Simulation summary

Task: estimate the HSE06 result for W_Ti (12-fold site) in Ti6Ga2C [P4/mmm] (site fraction 1/24).
Answer: D(E) averaged from about 0.4 eV below to about 0.4 eV above EF 0.636 states/eV per atom

Q: What does r2SCAN give for In6Te4SeS3 [P1]?
A: The average volume per atom is 27 Å³/atom.

Task: estimate the PBEsol result for neutral v_Zr in CuMnZrS4 [Imma] (28-atom cell, μi = μi(pure element)).
Answer: E_form 5.6 eV

Q: What does rVV10 give for HgInTeI [P3m1]?
A: The bulk modulus K is 23 GPa.

Task: estimate the PET-OMat-S (machine-learned potential) result for Pt_Cu in V4AuCuC2 [P-6m2] (site fraction 1/4).
Answer: ΔE_sub -1.3 eV

Experimentally, Fe2O3 (R-3c) has a mean surface energy of 1.357 J/m².
Q: What does r2SCAN give for the (11-20) face of alpha-Fe2O3 [R-3c] (7.0 Å thick film)?
A: The surface energy σ is 1.6 J/m2.

Q: What does HSE06 give for the (110) face of Pt5Ag4 [I4/mmm] (12.0 Å thick film) (remark: doubtful: it includes the strain energy of another functional's geometry)?
A: The surface energy σ is 1.3 J/m2.

Task: estimate the PBEsol result for the (110) face of YAgSnTe3 [P21/m] (7.6 Å thick film).
Answer: E_vac − E_VBM 4.9 eV